Computed values

Calculations on C on O's site (0.4 Å outside the electrode's outer plane; nearest its centre are C at 0.0 Å, Ti at 2.1 Å and Al at 2.1 Å) in a stack of a-HfO$_{2}$ between two Ti$_{3}$AlC(001) contacts with PBEsol on r2SCAN geometries (remark: atoms' shifts narrowly missed their lab check; one small model of the interface; includes a wider rearrangement of the stack; atoms move off their sites; the stack's own moments are left out) yield an initial-state contribution to the defect-induced Ti 2p binding-energy shift ΔE$_{B}$ of an individual atom 2.1 Å from the defect center (algebraically lower of 2 distinct shifts at that distance) of -0.05 eV, an initial-state Ti 2p BE shift due to the defect for the atom with the higher of 2 distinct values 2.1 Å from its center of 0.04 eV, an initial-state Al 2p BE with the defect minus that without it, for one atom 2.1 Å from the defect center of -0.42 eV, an initial-state Al 2p BE with the defect minus that without it, for one atom 2.2 Å from the defect center of -0.01 eV, an initial-state Ti 2p BE with the defect minus that without it, for one atom 2.2 Å from the defect center of -0.02 eV and an initial-state Hf 4f BE with the defect minus that without it, for one atom 2.3 Å from the defect center of -0.02 eV. Calculations on interstitial O (2.3 Å into the electrode from the electrode's outer plane; nearest its centre are O at 0.0 Å, Ti at 2.1 Å and Ti at 2.1 Å) in a stack of amorphous ZrO2 between TiN(001) electrodes with 5.2 more O per nm² with PBEsol on r2SCAN geometries (remark: atoms' shifts narrowly missed their lab check; one small model of the interface; includes a wider rearrangement of the stack; atoms move off their sites) yield a defect-induced initial-state Ti 2p binding-energy shift averaged over 2 atoms 2.1 Å from the defect center of 0.14 eV, a mean initial-state Ti 2p core-level shift (CLS) in binding energy due to the defect for 2 atoms at 2.2 Å from its centre (lower in value of 2 inequivalent sets there) of 0.03 eV, an initial-state Ti 2p BE shift due to the defect for the atom with the higher of 2 distinct values 2.2 Å from its center of 0.11 eV, an initial-state N 1s BE with the defect minus that without it, for one atom 2.7 Å from the defect center of 0.79 eV, an initial-state Ti 2p BE with the defect minus that without it, for one atom 2.8 Å from the defect center of -0.26 eV and a defect-induced initial-state N 1s binding-energy shift averaged over 4 atoms 2.9 Å from the defect center of 0.06 eV. With PBEsol on r2SCAN geometries, we obtain for Mg on Hf's site (3.0 Å into the orthorhombic Hf0.5Zr0.5O2 from the electrode's outer plane that the polarization points towards; nearest its centre are Mg at 0.0 Å, O at 2.0 Å and O at 2.1 Å) in a stack of orthorhombic Hf$_{0.5}$Zr$_{0.5}$O$_{2}$ thin film between (111)-oriented TiN electrodes, with 5.6 additional oxygen atoms per square nanometer (remark: atoms' shifts narrowly missed their lab check; one small model of the interface; the oxide has a head-to-head domain wall) an initial-state Ti 2p BE with the defect minus that without it, for one atom 3.1 Å from the defect center of 0.18 eV, an initial-state Zr 3d BE with the defect minus that without it, for one atom 3.1 Å from the defect center of -0.36 eV, an initial-state contribution to the defect-induced Zr 3d binding-energy shift ΔE$_{B}$ of an individual atom 3.2 Å from the defect center (algebraically lower of 2 distinct shifts at that distance) of -0.38 eV, an initial-state Zr 3d BE shift due to the defect for the atom with the higher of 2 distinct values 3.2 Å from its center of -0.25 eV, an initial-state Hf 4f BE with the defect minus that without it, for one atom 3.4 Å from the defect center of -0.16 eV and an initial-state Zr 3d BE with the defect minus that without it, for one atom 3.4 Å from the defect center of -0.18 eV.